At the transition-state theory on HSE06-D3(BJ)//r2SCAN+rVV10 level, bis(ethylcyclopentadienyl)ruthenium adsorbed on a full inhibitor layer of (dimethylamino)trimethylsilane (bound by SiMe3(NMe2) + H* → SiC3H9* + C2H7N; 2.8 per nm²) on a-SiO₂ (4.1 OH/nm²) (slab cell with a surface area of 1.45 nm²) (remark: not checked against measurements; one patch of a glass that a learned potential made; the slab has a lower form; with estimated vibrations) shows a log10(k_des/s⁻¹) for molecular desorption at 150 °C of 11.3 and a log10(k_des/s⁻¹) for molecular desorption at 250 °C of 12.6.